Computed values

ωB97M-V//ωB97X-D3(BJ) run on gas-phase dissociation CF2=CFCH=CH2⁻ → CH2CHCCF2 + F⁻, parent molecule: 1,1,2-trifluoro-1,3-butadiene (remark: not checked against measurements) finished: energy change on dissociation at 0 K = 1.53 eV
PBE0-D3(BJ)//ωB97X-D3(BJ) run on Br-loss channel forming AlF₂⁻ in DEA to gaseous AlF₂Br (remark: not checked against measurements) finished: 0 K thermochemical threshold energy = 2.27 eV
scalar-relativistic ωB97M-V run on an isolated pair of neutral Li and As atoms, lowest electronic state found, relative to the separate atoms (remark: not checked against measurements) finished: energy relative to the separated atoms at R = 0.1 Å = 6988.2 eV, energy relative to the separated atoms at R = 0.125 Å = 4862.2 eV, energy relative to the separated atoms at R = 0.15 Å = 3528.9 eV, energy relative to the separated atoms at R = 0.2 Å = 2009.3 eV, energy relative to the separated atoms at R = 0.25 Å = 1239.6 eV, energy relative to the separated atoms at R = 0.3 Å = 819.5 eV
PBE0-D3(BJ) run on gaseous [ZnEtCl]2 finished: dipole moment μ = 0.01 D, highest occupied molecular orbital (HOMO) energy = -7.18 eV, computed HOMO-LUMO energy gap = 6.41 eV, zero-point vibrational energy (ZPVE) = 347.0 kJ/mol, S⦵(298 K) = 503 J/(mol K), wavenumber of the strongest IR-active mode in the harmonic approximation = 3031 cm-1
detailed balance with unit sticking on RPBE//rev-vdW-DF2 run on CH₃C(CH₃)NH* on the N-terminated ε-TaN(10-11) surface (remark: the same calculation in rev-vdW-DF2 missed its lab check on binding energies) finished: desorption rate constant at 200 °C, log10(k/s⁻¹) = 2.4, desorption rate constant at 300 °C, log10(k/s⁻¹) = 5.2, desorption rate constant at 400 °C, log10(k/s⁻¹) = 7.2
scalar-relativistic ωB97M-V run on isolated neutral Ca–Ag atom pair, energies in the center-of-mass system, collision at zero impact parameter, lowest state found (remark: not checked against measurements) finished: closest-approach distance at 1 eV = 2.097 Å, closest-approach distance at 3 eV = 1.906 Å, closest-approach distance at 10 eV = 1.621 Å, closest-approach distance at 30 eV = 1.347 Å, closest-approach distance at 100 eV = 1.055 Å, closest-approach distance at 300 eV = 0.816 Å
GGA-PBEsol run on Al/F co-doped BaTiO₃ perovskite (1 Al replacing Ti and 1 F replacing O per 8 f.u.), most stable of the configurations tested, unstressed, monoclinic Cm (remark: not checked against measurements) finished: frequency of the lowest optical mode at Γ in the 40-atom cell without LO-TO splitting = 94 cm-1, maximum optical phonon frequency at Γ (40-atom cell, LO–TO splitting neglected) = 767 cm-1
one-shot HSE06 on r2SCAN+rVV10 orbitals and geometries run on substrate-free TiO₂ film (tetragonal rutile, P42/mnm) with (100) orientation and 6 layers of cations, 2×2 surface unit cell, area 54 Å², H₂O adsorbed on both sides, 1 on each (remark: the same calculation in r2SCAN+rVV10 missed its lab check) finished: E_surf (mean of both faces, relative to the crystal and free H2O at 0 K) = 0.48 J m⁻², adsorption energy per H₂O relative to the bare film (negative if favorable) = -0.930 eV
HSE run on interstitial H defect in the near-interface region of model 2 of the SiO₂/Si(001) stack, 7.3 Å deep in the Si from interface 1, bonds to 2 Si at charge +1 vs. 1 Si at charge -1 (remark: one site in one model; a metastable level; this method missed its lab check) finished: unrelaxed charge transition level (+1 → 0, initial-state geometry) with respect to the valence band top of Si = 1.04 eV, E_relax after vertical transition (+1 → 0) = 0.09 eV, unrelaxed charge transition level (0 → +1, initial-state geometry) with respect to the valence band top of Si = 0.87 eV, E_relax after vertical transition (0 → +1) = 0.08 eV, mass-weighted displacement ΔQ between charge states +1 and 0 = 1.3 amu^½ Å
r²SCAN run on amorphous multicomponent oxide with In, Ga and Zn cations in a mole ratio of 1:1:2, O atom (bonded to 2 In and 1 Zn; 2.87 Å from the defect) at interstitial H (charge -1; as a hydroxyl; nearest metals Ga at 2.5 Å, In at 2.7 Å, Ga at 2.8 Å, In at 3.0 Å and Zn at 3.1 Å) (remark: such values missed their lab check; a learned potential made the glass; the structure isn't a minimum in HSE06; metals trap two of the electrons, and in HSE06 such forms are almost never as stable as charge +1; includes a lasting rearrangement of the glass) finished: C_Q(¹⁷O) = 5.64 MHz, η (EFG) = 0.21
TASK on r2SCAN+rVV10 geometries run on As-substituted 2H-WSe₂ (P63/mmc, 2.08% of Se replaced, N_As = 6.7×10²⁰ cm⁻³), bulk layered compound, periodic impurities in the neutral charge state, lattice vectors from r2SCAN+rVV10 before doping, SOC off (remark: the same calculation in HSE06 missed its lab check) finished: rigid-band optical mass of the undoped host at the same hole density = 0.816 mₑ, unscreened intraband plasma energy ħω_p of the dopant-free host with the Fermi level rigidly shifted to the same hole density = 1.07 eV
ωB97M(2)//PBE0-D3(BJ) run on gas-phase reaction AlH2(iBu) → AlH + isobutane (remark: not checked against measurements) finished: HTS − H_reactants at 298 K, single step = 307.7 kJ/mol
HSE06-D3(BJ)//r2SCAN+rVV10 run on β-Si₃N₄(0001) with surface group densities of 6.0 nm⁻² (OH) and 6.0 nm⁻² (NH), reaction N-H* + Mo(NMe2)4 → N-Mo(NMe2)3* + HNMe2 (Mo(NMe2)4 = tetrakis(dimethylamido)molybdenum), 1.50 nm² supercell (remark: r2SCAN+rVV10 missed its lab check on barriers; a higher saddle may lie on the way; an unconfirmed saddle; its electronic state is in doubt; the slab has a lower form) finished: reaction barrier from the adsorbed state = 1.27 eV, ETS − E(separated reactants) = 0.32 eV
rev-vdW-DF2 run on Mo(N(CH3)2)N adsorbed on Mo/N-terminated β-Mo2N(001) finished: sum of net atomic Bader charges over the adsorbate = -0.74 e, ΔWF on adsorption, 1.08 nm² per adsorbate = -0.14 eV, highest harmonic vibrational frequency of the adsorbate = 3025 cm-1
LDA run on polar o-HfO₂ with 6.25% of the cations replaced by In and 1.56% of the O sites left vacant as compensation, single-domain (111) epitaxial film at +2% in-plane biaxial strain, single Hf₃₀In₂O₆₃ SQS, 1 ∥ long axis, 3 ∥ polarization defined relative to the fluorite phase (remark: not checked against measurements) finished: elastic tensor component C44 = 84 GPa, elastic tensor component C55 = 74 GPa, elastic tensor component C66 = 111 GPa
scalar-relativistic ωB97M-V run on isolated neutral F–Y atom pair, energies in the center-of-mass system, collision at zero impact parameter, lowest state found (remark: not checked against measurements) finished: closest-approach distance at 1 eV = 1.399 Å, closest-approach distance at 3 eV = 1.358 Å, closest-approach distance at 10 eV = 1.253 Å, closest-approach distance at 30 eV = 1.085 Å, closest-approach distance at 100 eV = 0.861 Å, closest-approach distance at 300 eV = 0.662 Å
ωB97M-V/SMD//B3LYP-D4 run on aqueous oxidation of the Si-Si bond of Si(SiH3)(SnH3)(OH)-SiH3 (a cluster model of SiGeSn) by HO2⁻, stepwise oxidation mechanism, 3 additional explicit waters, etchant concentration 1 mol/L (remark: this method missed its lab check) finished: Gibbs free energy of the reactant complex relative to the separated reactants at 25 °C = -15.7 kJ/mol, Gibbs free energy of the first transition state (Si-O bond formation) relative to the separated reactants at 25 °C = 26.5 kJ/mol, ΔG of the pre-cleavage intermediate measured from the separated reactants at 25 °C = 7.7 kJ/mol, free energy of the second transition state (formation of the Si-O bond, cleavage of the Si-Si and O-O bonds and 3 hydrogen transfers) with respect to the isolated reactants at 25 °C = 35.5 kJ/mol, G_rel of the product complex (25 °C, reference: infinitely separated reactants) = -529.3 kJ/mol
harmonic transition-state theory on optB88-vdW//rev-vdW-DF2 run on Mo(C₆H₆)₂(ads) → Mo(C₆H₆)(ads) + C₆H₆(ads) on Mo₃Si(110) with Si termination (remark: the same calculation in rev-vdW-DF2 missed its lab check on barriers; the path may rise further; only an estimate, as no saddle converged) finished: log10 of the forward rate constant in s⁻¹ at 200 °C = -9.4, log10 of the forward rate constant in s⁻¹ at 300 °C = -5.3, log10 of the forward rate constant in s⁻¹ at 400 °C = -2.5, log10 of the reverse reaction rate per site in s⁻¹ at unit coverages and 300 °C = -25.6, log10 of the reaction probability per gas-surface collision at 300 °C = -12.6
LC-ωPBE run on As dangling bond, one As, one Ga and one In backbond, near the Al₂O₃/In₀.₅Ga₀.₅As(001) interface with As-terminated In₀.₅Ga₀.₅As, 1.4 Å into the In0.5Ga0.5As from interface 2, the lower As-terminated (001) face of In0.5Ga0.5As against Al2O3, total charge 0, reaction: As• + H2 → As-H + H (remark: one path at one site in one model; the dangling bond's spin starts on another atom; the released atom ends up bonded, not free; not checked against measurements) finished: initial-state energy on the reaction path, measured from the bare neutral dangling bond and isolated H₂ = -0.22 eV, reaction energy ΔEr with non-interacting reactants and non-interacting products = 1.37 eV
LDA run on Mg-Ti codoped zincblende Al₀.₆₇Sc₀.₃₃N with 8.33% and 8.33% of the cations replaced, respectively, σ = 0, single SQS configuration, Al₂₄Sc₁₆Ti₄Mg₄N₄₈ (remark: not checked against measurements) finished: a = 4.538 Å
HSE06 (relaxed in HSE06) run on an O vacancy in amorphous Ga2O3, 180-atom sample no. 7, Fermi level at the conduction band minimum, against ½O2 (remark: a learned potential made the glass; not checked against measurements) finished: min. E_f over sites (charge state +2) = 3.29 eV
ωB97M-V//r2SCAN+rVV10 run on BuNH2 adsorbed on bare α-MoO3(010), intact molecule, surface coverage 0.77 nm^-2 finished: binding energy to the surface (negative if bound) = -0.47 eV
HSE06 ΔSCF on r2SCAN geometries run on InGaZnO₄ in the amorphous state, hydroxyl's O at an O vacancy holding two H (charge +2) (remark: a learned potential made the glass; some sites aren't minima in HSE06; some sites include a lasting rearrangement of the glass) finished: O 1s binding energy shift scatter (1σ, 15 sites) = 0.48 eV
r²SCAN run on scandium trialuminide (Al₃Sc) (space group Pm-3m), Zr substituting for Al at the (111) superlattice intrinsic stacking fault (SISF), fault vector 1/3[-1-12] finished: Bader charge of Zr at the site nearest the fault plane = 0.52 e, nearest-neighbor distance of Zr on the site nearest the fault plane = 2.862 Å, Bader charge of Zr far from the fault = 0.52 e, distance between Zr and its closest neighboring atom, far from the fault = 2.89 Å, relaxation volume far from the fault = 13.3 Å^3
a collision-limit estimate on PBE0-D3(BJ) run on gas-phase reaction TeMe(SH) → TeMe + SH (remark: not checked against measurements; spin-orbit coupling is treated only roughly) finished: maximum possible log10 k∞ at 200 °C, k∞ in s⁻¹ = -7.9, maximum possible log10 k∞ at 300 °C, k∞ in s⁻¹ = -3.6, maximum possible log10 k∞ at 400 °C, k∞ in s⁻¹ = -0.6
optB88-vdW//rev-vdW-DF2 run on reaction CoCp2(g) + 47/14 Al(CH3)3(g) → CoAl(s) + 33/14 Al(CH3)2Cp(g) + 25/7 CH4(g) (remark: this method missed its lab check, putting depositions too far uphill) finished: ΔEel for the reaction = -3.57 eV, Gibbs reaction energy at 200 °C, all gases at 1 bar each = -3.74 eV, Gibbs reaction energy at 300 °C, all gases at 1 bar each = -3.80 eV, Gibbs reaction energy at 400 °C, all gases at 1 bar each = -3.85 eV
binary-encounter-Bethe (BEB) theory on Hartree-Fock orbitals with an ωB97M-V threshold run on gaseous Ta(NtBu)Br2, name: dibromo(tert-butylimido)tantalum (remark: not checked against measurements; Hartree-Fock's electronic state may differ from DFT's) finished: maximum total electron-impact ionization cross section = 24.1 Å², electron energy E_max at peak ionization cross section = 70 eV
LAK on r2SCAN geometries run on amorphous multicomponent oxide with In, Ga and Zn cations in a mole ratio of 2:3:1, O atom (bonded to 2 Ga; 3.45 Å from the defect) at an O vacancy holding one H (charge -1; as H on metal; the missing O was bonded to 1 In, 2 Ga and 1 Zn; nearest metals Zn at 1.5 Å, Ga at 1.8 Å, Ga at 2.1 Å, Zn at 2.6 Å and In at 3.6 Å) (remark: such values missed their lab check; a learned potential made the glass; metals trap two of the electrons, and in HSE06 such forms are almost never as stable as charge +1) finished: C_Q(¹⁷O) = -4.76 MHz
transition-state theory on r2SCAN+rVV10 run on amorphous SiCN:H with a hydrogen content of 39 at.% (simulation cell Si₃₆N₂₂C₂₈H₅₄), reaction Si-H + HF → Si-F + H2 of one molecule with one Si-H bond, attack at Si with 1 H, 1 N and 2 C nearest neighbors, breaking a typical 1.5 Å bond to H, itself attached to 1 Si (remark: not checked against measurements; the glass is a bond-switching model; no tunnelling or back reaction) finished: log10 prefactor (s⁻¹, incl. ZPE term, 900 °C) = 13.3
LAK run on IrCuAl₂ (space group Cmme), r²SCAN geometry, a < c < b setting finished: ballistic conductance per unit area across the (001) plane = 0.0555 ×10¹⁵ S/m², ballistic conductance per unit area across the (100) plane = 0.103 ×10¹⁵ S/m², ballistic conductance per unit area across the (010) plane = 0.0915 ×10¹⁵ S/m², ballistic conductance per unit area across the (110) plane = 0.107 ×10¹⁵ S/m², ballistic conductance per unit area across the (101) plane = 0.0963 ×10¹⁵ S/m², ballistic conductance per unit area across the (011) plane = 0.0712 ×10¹⁵ S/m²
RPBE ΔSCF on r2SCAN+rVV10 geometries run on bare C54-TiSi2(001), surface Ti atom (bonded to H and 8 Si; level with the adsorbate-free surface's top heavy atom) beside intact adsorbed SiHMe3, coverage 0.64 per nm² (remark: its lab check passed, but had no case like this; the thin slab distorts; the surface is metastable, as it has a lower form; its calibration, in a metal, may not carry over; at best metastable, as a reacted form is lower) finished: Ti 2p3/2 core-level binding energy relative to EF (calibrated against one experimental peak) = 453.79 eV
r2SCAN+rVV10 on r2SCAN geometries run on an extra In atom in amorphous sp²-bonded BN, mean over cells' lowest sites (remark: not checked against measurements; the glass is a bond-switching model; charge or spin leaves the guest in some cells; an electronic state is unsure; inside a band) finished: (2+/3+) level relative to the valence band maximum = -1.14 eV